wurtzite-type BeO with magnesium substituted on 25% of the cation sites, zero pressure, one Be$_{36}$Mg$_{12}$O$_{48}$ SQS / HSE (remark: this method missed its lab check) / calculated band gap (counting any defect levels) 7.56 eV
aqueous cleavage of the B-O bond of [B(OH)2(OOH)-OH]⁻ by H2O2 (keeping its O-O bond), microsolvated by 3 additional H2O, c(etchant) = 1 mol/L, dissociative path / PBE0-D3(BJ)/SMD//B3LYP-D4 (remark: this method missed its lab check; the change with temperature is unreliable) / log10(k$_{Eyring}$/s⁻¹) per bond at 80 °C with 1 mol/L etchant 2.5
anatase TiO$_{2}$ in I4$_{1}$/amd, Cu on the Ti site / HSE (remark: less sure for a partly filled d or f shell; the host's gap is unsure; this method missed its lab check) / E(3+/2+) - E$_{VBM}$ 0.57 eV / E$_{CBM}$ - E(3+/2+) 3.11 eV / E(−/2−) - E$_{VBM}$ 1.58 eV / E$_{CBM}$ - E(−/2−) 2.10 eV
regular hafnium-oxygen bond near the interface of amorphous HfO$_{2}$ on amorphous In$_{2}$O$_{3}$, 2.0 Å into the amorphous HfO2 from interface 1, total charge 0, reaction: among the atoms of Hf-O + HF, a step that breaks In-O, In-O, In-O, In-O, In-O, Hf-O, Hf-O, Hf-F, Hf-O, Hf-O and Hf-F and forms In-O, In-O, In-O, In-O, Hf-O, Hf-O, Hf-F, Hf-F, Hf-O and Hf-O / HSE (remark: one path at one site in one model; may include a change elsewhere in the stack; not checked against measurements) / initial-state energy on the reaction path, measured from the bare neutral site and isolated HF -0.87 eV / final-state energy relative to the isolated neutral site and gas-phase HF -0.24 eV
clean molybdenum (110) surface, ordered monolayer of the alkyne C10H18 (R-C≡CH → RCC* + ½ H2, R = octyl), 4.77 molecules/nm², 1 per cell / optB88-vdW on rev-vdW-DF2 geometries (remark: not checked against measurements) / per-molecule reaction energy ΔE$_{r}$ (from the uncoated surface and gaseous reactant, ΔE$_{r}$ < 0 favorable) -4.05 eV
gas-phase reaction SiCl3(CH2CH2CH3) + Si(OSiH3)3 → SiCl2(CH2CH2CH3) + SiCl(OSiH3)3, second reactant: a molecular model of an E′ centre, which is a threefold Si with an unpaired electron; surface modeled: silica / r²SCAN-D4//ωB97X-D3(BJ) (remark: not checked against measurements) / enthalpy barrier at 298 K with respect to the free reactants on the doublet potential energy surface 39.6 kJ mol⁻¹
hydroxylated α-cristobalite SiO$_{2}$(101) with 4.9 single silanols per nm², reaction O-H* + MoCl5 → O-MoCl4* + HCl (first ligand exchange), 1.63 nm² simulation cell / r²SCAN+rVV10 (remark: this method missed its lab check on barriers) / activation barrier relative to the adsorbed state 0.51 eV / ΔE$_{TS}$ with reactants at infinite separation as reference -0.44 eV / reverse barrier from an intermediate 0.60 eV / overall energy barrier including desorption (largest rise from any state to a later one) 0.52 eV
reaction Ru(Me-amd)* + O* → Ru* + CH3NC(CH3)(O)NCH3* on Ru(0001), Me-amd: N,N'-dimethylacetamidinate / r²SCAN+rVV10//rev-vdW-DF2 (remark: this method puts whole depositions too far uphill) / surface reaction energy ΔE, each adsorbate in its own cell 1.10 eV
SiH$_{4}$ on C(100)-(2×1):H with one H per dimer carbon, adsorbed as the whole molecule, 0.99 per square nanometre / ωB97M-V//r²SCAN+rVV10 (remark: not checked against measurements) / binding energy to the surface (negative if bound) -0.21 eV
gaseous [ScCl3]2 / PBE0-D3(BJ) / minimum Sc-Cl distance from the central atom to a ligand 2.259 Å / longest Sc–Cl coordination distance at the Sc center 2.466 Å / partial charge on the central Sc from IAO population analysis 1.21 e / central-atom Sc charge from Bader charge analysis 1.99 e / separation of the two central atoms 3.549 Å
N on O's site in amorphous InGaZnO4, at an O site originally bonded to Ga at 1.83 Å, Ga at 1.85 Å, Zn at 1.96 Å / HISS (remark: a learned potential made the glass; not checked against measurements, and a related check on crystals missed; one site in one model) / E$_{CBM}$ - E(+/−) 1.33 eV / E(+/−) - E$_{VBM}$ 2.12 eV
a-Si$_{3}$N$_{4}$ with an areal density of 4.3 per nm² for NH$_{2}$ and 4.3 per nm² for NH, reaction N-H* + HfCp2Cl2 → N-Hf(C5H5)2Cl* + HCl (HfCp2Cl2 = dichlorobis(cyclopentadienyl)hafnium) at a full inhibitor layer of acetic acid (bound by AcOH + NH2* → C2H3O2* + NH3; 4.3 per nm²), 1.16 nm² periodic slab model / r²SCAN+rVV10 (remark: not checked against measurements; a spectator ligand has slipped on or left its metal; its edge-sharing tetrahedra may be unusually reactive; one patch of a glass that a learned potential made; the slab has a lower form) / E(adsorbed products) − E(separated reactants) 2.53 eV
In-Ga-Zn oxide (amorphous, 3:1:1 metal atomic ratio), O atom (bonded to 2 In and 1 Ga; to 3 In and 1 Ga without the defect; 3.28 Å from the defect) at interstitial H (charge -1; as a hydroxyl; nearest metals In at 2.7 Å, In at 2.7 Å, In at 2.9 Å, In at 3.0 Å and Ga at 3.0 Å) / HSE06 on r²SCAN geometries (remark: such values missed their lab check; a learned potential made the glass; metals trap two of the electrons, and in HSE06 such forms are almost never as stable as charge +1) / oxygen-17 quadrupolar coupling C_Q 6.21 MHz
bare amorphous HfO2, reaction Hf(HCOO)2* + HCOOH(g) → Hf(HCOO)3* + H* (on O) at a top Hf atom (originally bonded to 5 O), 1.19 nm² cell / ωB97M-V//r²SCAN+rVV10 (remark: not checked against measurements; a state may be metastable; one patch of a glass that a learned potential made) / reaction energy ΔE for taking up the ligand -0.87 eV
Pca2₁ Hf$_{0.5}$Zr$_{0.5}$O$_{2}$ with 6.25% La on cation sites, compensated by vacancies on 1.56% of O sites, in-plane cell vectors of the polar phase's (111) plane scaled by +2% biaxial strain, own orientation of lowest energy, one special quasi-random Hf$_{15}$Zr$_{15}$La$_{2}$O$_{63}$ cell / r²SCAN+rVV10 / mean net Bader charge of La 2.15 e / mean net Bader charge of Hf 2.73 e / mean net Bader charge of Zr 2.68 e / mean net Bader charge of O -1.36 e
isolated neutral Hf–Bi atom pair, lowest-energy state found, with respect to the isolated atoms / scalar-relativistic PBE0 (remark: not checked against measurements) / interaction potential at an internuclear distance of 0.45 Å 7876.3 eV / interaction potential at an internuclear distance of 0.5 Å 5490.9 eV / interaction potential at an internuclear distance of 0.6 Å 2824.3 eV / interaction potential at an internuclear distance of 0.7 Å 1570.0 eV / interaction potential at an internuclear distance of 0.8 Å 913.7 eV / interaction potential at an internuclear distance of 0.9 Å 552.6 eV